Computed values

HSE06 hybrid DFT predicts that K2BaCu2O3 (#38) (temperature: 300) has a κL along the highest-κL direction (BTE, HSE06, 300 K) of 1.75 W m⁻¹ K⁻¹, an average isotopically pure lattice thermal conductivity at 300 K (BTE, HSE06) of 1.47 W m⁻¹ K⁻¹, a fraction of the scattering of heat-carrying phonons arising from four-phonon (4ph) processes in an HSE06 Boltzmann transport calculation at 300 K of 10.6 %, a phonon mean-free-path at a normalised accumulated thermal conductivity of 0.5 at 300 K (Peierls–Boltzmann equation, HSE06) of 29.1 nm, a HSE06 lattice thermal conductivity in the a direction at 300 K from the phonon BTE of 1.75 W m⁻¹ K⁻¹ and a b-axis lattice thermal conductivity at 300 K (HSE06, phonon BTE) of 1.43 W m⁻¹ K⁻¹.